Simulation summary

Within r2SCAN+rVV10, CuLaOTe (P4/nmm, #129) is found to have an atomisation energy per atom of 5.54 eV per atom. Within DFT (r2SCAN), rock-salt YN (Fm-3m, #225) is found to have an atomisation energy per atom of 6.42 eV per atom. In experiments on it, the cohesive energy is 1197 kJ/mol (heats of formation). L12 Pt3Cr (structure relaxed at the r²SCAN level) was studied in RPA, where its atomisation energy per atom equals 5.42 eV per atom. perovskite SnBaO3 was studied in r2SCAN+rVV10, where its atomisation energy per atom equals 5.41 eV per atom. fcc Cs was studied in DFT (r2SCAN), where its atomisation energy per atom equals 0.68 eV per atom. Measurements on Cs (Im-3m) find a cohesive energy of 79 kJ/mol (heat of atomisation). Re4Si7 (Cm, #8) was studied in r2SCAN+rVV10, where its atomisation energy per atom equals 6.40 eV per atom. Within r2SCAN+rVV10, n = 2 Ruddlesden–Popper Ti2Sr3O7 is found to have an atomisation energy per atom of 6.43 eV per atom. Within DFT (r2SCAN), PbBiO2Cl (Cmcm) is found to have an atomisation energy per atom of 3.85 eV per atom. Within DFT (r2SCAN), tetragonal InAgS2 is found to have an atomisation energy per atom of 3.36 eV per atom. AlCr2C MAX phase was studied in DFT (r2SCAN), where its atomisation energy per atom equals 4.68 eV per atom. rock-salt CsH (Fm-3m) (on the r2SCAN+rVV10 structure) was studied in AFQMC, where its atomisation energy per atom equals 1.85 eV per atom. As measured, it has a cohesive energy of 82.7 kcal/mol (298 K). Within r2SCAN+rVV10, Ba4Ge3S9Cl2 (P6_3, #173) is found to have an atomisation energy per atom of 4.49 eV per atom.